Simulation summary

PBEsol on HSE06 geometries predicts that V_Ge-V_Si in zinc-blende Si0.5Ge0.5 in F-43m (an ordered alloy, charge -3, spin 1/2, about C1 symmetry, nucleus: Ge with 3 Si at 2.42 to 2.44 Å, with the most spin) (remark: sensitive to the k-mesh; the isotropic part lacks core polarization) has a ⁷³Ge isotropic HF parameter a of -111 MHz and a ⁷³Ge axial hyperfine parameter b (defined by A∥ = a + 2b) of -6.11 MHz.
DD-PBE0 on HSE06 geometries predicts that the point defect Ge_i in diamond-cubic Ge in Fd-3m (at the measured lattice, charge +1, spin 1/2, about Cs symmetry, nucleus: Ge with 5 Ge at 2.41 to 2.82 Å, 5.13 Å from the atom with the most spin) (remark: this charge is never the stable one; the isotropic part lacks core polarization) has a ⁷³Ge isotropic HF parameter a of -16.5 MHz and a ⁷³Ge axial hyperfine parameter b (defined by A∥ = a + 2b) of -1.88 MHz.